| formula | space group | case | functional | result |
|---|---|---|---|---|
| NaSmS₂ | R3̄m, #166 | (101̄7) facet | r2SCAN | surface energy γ 0.54 J/m2 |
| CoFe3In3SnO12 | R3 | - | r2SCAN+U | bulk modulus 187 GPa |
| Mn₂Pd₂ZnGa | P4/mmm, #123 | - | r2SCAN | magnetic moment per atom 0.00 μ_B/atom |
| wurtzite MgTe | P6₃mc, #186 | - | derived from the RPA on a second structure type (on r2SCAN's orbitals) | magnitude of the RPA total-energy difference relative to the rocksalt (B1) phase 50 meV atom⁻¹ |
| Au₂IrO₃ | Pmn2₁, #31 | - | r2SCAN | formation energy -0.47 eV per atom |
| Gd₃Ni₂Pb | P2₁/m, #11 | - | r2SCAN | largest atom-resolved magnetic moment 7.21 μB; magnetisation μ0M 1.82 T; Fermi-level spin polarization magnitude 16 %; E(lowest non-FM order) − E(FM) 4 meV per magnetic atom |
| GeIr₂O₇ | P4₂/mnm, #136 | - | r2SCAN+rVV10 | calculated energy gap 0.00 eV |
| BaCuSi2O6 | I41/acd | - | HSE06 | calculated Eg (direct) 4.25 eV |
| GeIrO3 | Pm | - | r2SCAN | atomic volume 10.3 Å3/atom |
| KCo2Te2 | Cmcm | (110) surface | r2SCAN | surface energy γ 0.28 J/m2 |
| CoRu | P63/mmc | - | r2SCAN | mass density 10.69 g cm⁻³; crystal binding energy relative to isolated atoms 5.28 eV per atom; electronic density of states at the Fermi level N(EF) 1.005 per eV per atom |
| Ti5VCrBi | Amm2 | - | r2SCAN | atomic volume 17.5 Å3/atom |
| VO(PO₄) | Ama2, #40 | - | TASK | calculated direct–fundamental bandgap difference (TASK) 0.00 eV |
| MgBe6C2N2 | R3m | - | AFQMC on the volume (with the RPA's size correction) | auxiliary-field QMC bulk modulus B 188 GPa; V0 (AFQMC) 7.60 Å3/atom; auxiliary-field quantum Monte Carlo correction to the volume 0.9 % |
| perovskite CaTcO₃ | - | (100) facet | r2SCAN | surface energy γ 1.61 J/m2 |
| CoSnO₃ | P6₃mc, #186 | - | r2SCAN+U | mass density 6.39 g cm⁻³ |